Simulation summary

melonite (NiTe2) / DFT (r2SCAN) / superconducting Tc (mu* = 0.10) 0.95 K / superconducting Tc (mu* = 0.16) 0.23 K
D019 SnNi3 / DFT (r2SCAN) / superconducting Tc (mu* = 0.10) 0.00 K / superconducting Tc (mu* = 0.16) 0.00 K
NbFeP (Pnma) / DFT (r2SCAN) / superconducting Tc (mu* = 0.10) 0.00 K / superconducting Tc (mu* = 0.16) 0.00 K
tetragonal BiIn (P4/nmm) / DFT (r2SCAN) / superconducting Tc (mu* = 0.10) 0.70 K / superconducting Tc (mu* = 0.16) 0.22 K
palladosilicide (Pd2Si) / DFT (r2SCAN) / superconducting Tc (mu* = 0.10) 0.18 K / superconducting Tc (mu* = 0.16) 0.00 K
hcp Al (P6_3/mmc) / DFT (r2SCAN) / superconducting Tc (mu* = 0.10) 1.7 K / superconducting Tc (mu* = 0.16) 0.31 K
orthorhombic InSc4S2 (Cmcm) / DFT (r2SCAN) / superconducting Tc (mu* = 0.10) 0.46 K / superconducting Tc (mu* = 0.16) 0.00 K
Mg3RhAu2In3 (P-62m) / PBEsol + SOC / superconducting Tc (mu* = 0.10) 0.24 K / superconducting Tc (mu* = 0.16) 0.00 K